DFT results

| crystal | space group | system | method | result |
|---|---|---|---|---|
| Mg2Ni3In3 | P63/mcm | neutral H interstitial, 32-atom cell, from the pure elements | MACE-MPA-0 (machine-learned potential) | ΔE_f -0.11 eV |
| Cs2 Cu1 Rb3 Sb2 | R3m, No. 160 | - | optB88-vdW | computed band gap 0.91 eV |
| Ag1 Cu1 S6 | C2/m, No. 12 | free-standing 2D crystal, 2 monolayers | HISS | density of states within about 0.2 eV of the Fermi energy 0.258 states/eV per atom |
| Ag1 Ba6 N1 | R-3, No. 148 | neutral C_i, 32-atom supercell, elemental reference states | DFT-r2SCAN | ΔE_f -0.25 eV |